DFT results

* orthorhombic CsPO₂F₂ in Imma: hybrid DFT (HSE06) calculated band gap 6.87 eV
* orthorhombic GeP₂H₂ in Fdd2: DFT (r2SCAN) calculated band gap 1.77 eV
* trigonal CoF₂ in P3̄m1: r2SCAN+U calculated band gap 3.95 eV
* tetragonal Ce₂CdN₂Te₂ in P4₂/nmc: hybrid DFT (HSE06) calculated band gap 1.36 eV